{"formula": "SnPbZrRuO6", "sg": "R3m, No. 160", "case": "1:1 superlattice", "xc": "DFT (PBEsol)", "density of states N(E) averaged over approximately EF ± 0.4 eV [states/eV per atom]": 0.339, "spin polarization near the Fermi level [%]": -59.42, "largest atomic spin magnetic moment [Bohr magnetons]": 1.039}
{"formula": "Ba2CuO2Te", "sg": "P4/mmm, No. 123", "xc": "DFT (PBE)", "density of states N(E) averaged over approximately EF ± 0.4 eV [states/eV per atom]": 0.314}
{"formula": "Fe4MnPtPd2", "sg": "Pmmm", "case": "1 + 1 superlattice", "xc": "DFT (PBE)", "density of states N(E) averaged over approximately EF ± 0.4 eV [states/eV per atom]": 1.062, "spin polarization near the Fermi level [%]": -31.67, "largest atomic spin magnetic moment [Bohr magnetons]": 3.055}
{"formula": "ScTaRuFe", "sg": "P4mm, No. 99", "xc": "DFT (PBE)", "density of states N(E) averaged over approximately EF ± 0.4 eV [states/eV per atom]": 0.434}
{"formula": "MnFe6Co", "sg": "Amm2, No. 38", "xc": "DFT (PBEsol)", "density of states N(E) averaged over approximately EF ± 0.4 eV [states/eV per atom]": 1.026, "spin polarization near the Fermi level [%]": 33.49, "largest atomic spin magnetic moment [Bohr magnetons]": 2.324}
{"formula": "TaAs2", "sg": "I4/mmm, No. 139", "xc": "WC", "density of states N(E) averaged over approximately EF ± 0.4 eV [states/eV per atom]": 0.469}
{"formula": "BaPd2As2", "sg": "C2/m, No. 12", "xc": "DFT (PBE)", "density of states N(E) averaged over approximately EF ± 0.4 eV [states/eV per atom]": 0.486}
{"formula": "SnPtSSeTe2", "sg": "P3m1, No. 156", "case": "2:2 superlattice", "xc": "DFT (PBEsol)", "density of states N(E) averaged over approximately EF ± 0.4 eV [states/eV per atom]": 0.392}
{"formula": "Sn4S3Se4Te", "sg": "P3m1, No. 156", "xc": "DFT-LDA", "density of states N(E) averaged over approximately EF ± 0.4 eV [states/eV per atom]": 0.167}
{"formula": "TaNbAsP", "sg": "Imm2, No. 44", "xc": "DFT (PBEsol)", "density of states N(E) averaged over approximately EF ± 0.4 eV [states/eV per atom]": 0.238}
{"formula": "AgPd", "sg": "P3m1, No. 156", "case": "4:4 superlattice", "xc": "DFT (PBEsol)", "remark": "doubtful", "density of states N(E) averaged over approximately EF ± 0.4 eV [states/eV per atom]": 0.884}
{"formula": "Cd2MnNiO4", "sg": "P3m1", "case": "2 + 2 superlattice", "xc": "DFT-LDA", "remark": "not the ground state", "density of states N(E) averaged over approximately EF ± 0.4 eV [states/eV per atom]": 0.453, "spin polarization near the Fermi level [%]": -33.83, "largest atomic spin magnetic moment [Bohr magnetons]": 3.551}
{"formula": "4H-Ag", "xc": "DFT (PBE)", "density of states N(E) averaged over approximately EF ± 0.4 eV [states/eV per atom]": 0.278}
{"formula": "NiCuAl", "sg": "I4mm, No. 107", "xc": "DFT (PBE)", "density of states N(E) averaged over approximately EF ± 0.4 eV [states/eV per atom]": 0.458}
{"formula": "Co2NiPtSi4", "sg": "Pmm2, No. 25", "case": "1:1 superlattice", "xc": "DFT (PBEsol)", "remark": "doubtful", "density of states N(E) averaged over approximately EF ± 0.4 eV [states/eV per atom]": 0.449}
{"formula": "Zr2CS MAX phase", "sg": "P63/mmc", "xc": "r2SCAN meta-GGA", "density of states N(E) averaged over approximately EF ± 0.4 eV [states/eV per atom]": 0.234}
{"formula": "Na6ZnSn2", "sg": "C2/m, No. 12", "xc": "DFT (PBEsol)", "density of states N(E) averaged over approximately EF ± 0.4 eV [states/eV per atom]": 0.176}
{"formula": "SnPbSi2CGe3", "sg": "Pm, No. 6", "case": "2:2 superlattice", "xc": "SCAN", "remark": "doubtful", "density of states N(E) averaged over approximately EF ± 0.4 eV [states/eV per atom]": 0.192}
{"formula": "HfTi", "sg": "P-6m2, No. 187", "case": "1:1 superlattice", "xc": "DFT (PBEsol)", "density of states N(E) averaged over approximately EF ± 0.4 eV [states/eV per atom]": 1.107, "Drude plasma energy ħω_p averaged over directions [eV]": 3.851, "ab-plane unscreened plasma frequency [eV]": 3.917, "c-axis unscreened plasma energy [eV]": 3.715, "(ρλ)_avg over directions [10⁻¹⁶ Ω m²]": 13.00, "resistivity–mean free path product in the basal plane [10⁻¹⁶ Ω m²]": 13.39}
{"formula": "FePdNi2", "sg": "P4/mmm, No. 123", "xc": "DFT-LDA", "density of states N(E) averaged over approximately EF ± 0.4 eV [states/eV per atom]": 1.033, "spin polarization near the Fermi level [%]": -61.24, "largest atomic spin magnetic moment [Bohr magnetons]": 2.907}
{"formula": "HfBiZn", "sg": "P4/mmm", "case": "1 + 1 superlattice", "xc": "LAK", "density of states N(E) averaged over approximately EF ± 0.4 eV [states/eV per atom]": 0.549}
{"formula": "SnSb", "sg": "P6/mmm, No. 191", "case": "4:4 superlattice", "xc": "r2SCAN meta-GGA", "density of states N(E) averaged over approximately EF ± 0.4 eV [states/eV per atom]": 0.509}
{"formula": "CrNi3", "sg": "Pmmn, No. 59", "xc": "r2SCAN meta-GGA", "remark": "not the ground state", "density of states N(E) averaged over approximately EF ± 0.4 eV [states/eV per atom]": 1.304, "spin polarization near the Fermi level [%]": 47.94, "largest atomic spin magnetic moment [Bohr magnetons]": 2.381}
{"formula": "Pt2GeSi", "sg": "Pmn21", "xc": "DFT (PBE)", "density of states N(E) averaged over approximately EF ± 0.4 eV [states/eV per atom]": 0.252}
{"formula": "Au2CuIn", "sg": "Pmmm, No. 47", "xc": "DFT (PBE)", "density of states N(E) averaged over approximately EF ± 0.4 eV [states/eV per atom]": 0.300}
{"formula": "PdNiTe4", "sg": "P2/m, No. 10", "xc": "DFT-LDA", "density of states N(E) averaged over approximately EF ± 0.4 eV [states/eV per atom]": 0.509}
{"formula": "VWSi2C4", "sg": "P3m1, No. 156", "case": "2:2 superlattice", "xc": "DFT (PBE)", "density of states N(E) averaged over approximately EF ± 0.4 eV [states/eV per atom]": 0.485}
{"formula": "antiperovskite ZnCNi3", "xc": "revPBE", "remark": "doubtful", "density of states N(E) averaged over approximately EF ± 0.4 eV [states/eV per atom]": 0.663}
{"formula": "MgInNb6", "sg": "P-4m2, No. 115", "case": "2:2 superlattice", "xc": "WC", "remark": "doubtful: the average over energy may be far from the value at the Fermi level itself, and can even change the other way", "density of states N(E) averaged over approximately EF ± 0.4 eV [states/eV per atom]": 1.293}
{"formula": "TiS", "sg": "Cmcm", "xc": "LAK", "remark": "doubtful: the average over energy may be far from the value at the Fermi level itself, and can even change the other way", "density of states N(E) averaged over approximately EF ± 0.4 eV [states/eV per atom]": 0.529}
{"formula": "NiAuMgZn", "sg": "P4/mmm, No. 123", "case": "1:1 superlattice", "xc": "DFT (PBEsol)", "density of states N(E) averaged over approximately EF ± 0.4 eV [states/eV per atom]": 0.440}
{"formula": "NbWSe4", "sg": "P-6m2, No. 187", "xc": "GFN1-xTB (tight binding)", "density of states N(E) averaged over approximately EF ± 0.4 eV [states/eV per atom]": 0.547}